Calculated properties

formula; space group; system; theory; remark; result
SrSeS; Cmmm; 1 + 1 superlattice; MACE-MPA-0 (machine-learned potential); -; ΔEf -1.3 eV atom⁻¹
Mg₂SnGeO₆; Cm; periodic 1/1 multilayer; r²SCAN; doubtful: it includes the strain energy of another functional's geometry; ΔEf -2.2 eV atom⁻¹
MoSeTe; -; nanosheet, 180°-twisted bilayer, Te-on-Se stacking; r²SCAN; doubtful; ionization potential (IP) 5.7 eV
Sn₂SeS; Pmc2₁; periodic 1/1 multilayer; rev-vdW-DF2; -; "mass density 5.538 g/cm3; mean nearest-neighbor separation 2.693 Å; lattice parameter a 4.110 Å; unit-cell edge length b 4.416 Å; unit cell dimension c 11.52 Å; average distance from S to its 3 nearest neighbors 2.684 Å"
SnSiGe; Pmma; periodic 1/1 multilayer; r²SCAN; -; density of states within about 0.4 eV of the Fermi energy 0.086 states/eV per atom
Mg3Zn3S2Se4; Pmn21; 2 + 2 superlattice; PET-OMat-S (machine-learned potential); -; K0 53 GPa
InS; -; nanosheet, bilayer, 0° twist, S atop S; HSE06@PBE; -; calculated min. direct gap 2.341 eV
TaS2; -; sheet; LDA; -; density of states within about 0.2 eV of the Fermi energy 0.549 states/eV per atom
InBSb2; P-4m2; -; r²SCAN; -; density of states within about 0.4 eV of the Fermi energy 0.112 states/eV per atom
WGeSi; Cmcm; -; r²SCAN; doubtful: it includes the strain energy of another functional's geometry; ΔEf -0.1 eV atom⁻¹
AlInGa₂Sb₄; P222; periodic 1/1 multilayer; r²SCAN; -; "mass density 6.486 g/cm3; mean nearest-neighbor separation 2.859 Å; lattice parameter a 3.157 Å; unit-cell edge length b 7.866 Å; unit cell dimension c 7.921 Å; average distance from In to its 6 nearest neighbors 3.057 Å"
TiSnSe₄; P222₁; periodic 2/2 multilayer; PBE; -; hole conductivity effective mass (directional harmonic mean) 1.117 m_0